GGA-PBEsol gives the band of the O-H stretch of OH bonded to Si (2 modes per cell) at the reacting site before the step O-H* + HfCl4 → O-HfCl3* + HCl on trimethylsilylated α-cristobalite SiO₂(101) (2.4 OSiMe3/nm², 2.4 OH/nm²) (cell covering 1.6 square nanometres) (remark: such values missed their lab check in r2SCAN+rVV10; one of several forms of this termination) an intensity-weighted harmonic frequency ΣI_iω_i/ΣI_i of 3686 cm⁻¹. GGA-PBEsol gives the band of the antisymmetric C-H stretch of CH3 bonded to Si (2 modes per cell) at the reacting site after the step SiH3CH3(g) → SiH3* + CH3* (at the two atoms of one dimer (bare Si and bare Ge)) on otherwise H-terminated Si(001)-2×1 (cell covering 2.4 square nanometres) (remark: the product may have lower forms) an intensity-weighted harmonic frequency ΣI_iω_i/ΣI_i of 3038 cm⁻¹. PBEsol at r²SCAN's lattice gives a pair made of a substitutional W impurity at the Hf site and a substitutional Si impurity at the Hf site in monoclinic HfO₂ [P2₁/c, No. 14] (charge 0, C1 symmetry, local vibrational mode: the 2nd highest of 2, mainly a stretch of O-Si) (remark: its lab check passed, but had no case like this; may lie within the host's longitudinal optical band) a harmonic vibrational frequency of 816 cm⁻¹. rev-vdW-DF2 predicts that the band of the twist of SiH2 bonded to two O (one mode per cell) at the reacting site after the step O-SiH2(NHtBu)* + H2O → O-SiH2(OH)* + tBuNH2 (earlier: SiH2(NHtBu)2 binds at O-H and loses NHtBu as tBuNH2) on a-InGaZnO₄ with 6.9 surface OH sites per nm² (cell covering 1.2 square nanometres) (remark: such values missed their lab check in r2SCAN+rVV10; one small patch, and a learned potential made the glass; the product may have lower forms) has a harmonic frequency of 748 cm⁻¹. HSE06 at r²SCAN's lattice gives B on Ga's site next to interstitial F in wurtzite GaN [P63mc] (charge -1, C3v symmetry, local vibrational mode: the 3rd highest of 7, mostly of atoms other than the defect's F and B, 2-fold degenerate) a harmonic vibrational frequency of 799 cm⁻¹. r²SCAN gives a pair made of a substitutional P impurity at the Si site and a substitutional Cl impurity at the C site in 4H-SiC (4H polytype, charge 0, Cs symmetry, local vibrational mode: the 3rd highest of 3, mostly of atoms other than the defect's P, in a phonon gap) (remark: its lab check passed, but had no case like this) a harmonic vibrational frequency of 669 cm⁻¹.